Calculated properties

[DD-PBE0 on HSE06 geometries] periclase (magnesium oxide), lithium-for-magnesium substitution neighboring a sodium-for-magnesium substitution, charge -1, spin 1/2, about Cs symmetry, nucleus: Mg with 6 O at 2.03 to 2.12 Å, 2.11 Å from the atom with the most spin (remark: HSE06, which gave the structure, may spread the hole too far; the isotropic part lacks core polarization): isotropic part of the ²⁵Mg hyperfine tensor = 4.73 MHz, b(²⁵Mg) = (A∥ − a)/2 = -0.74 MHz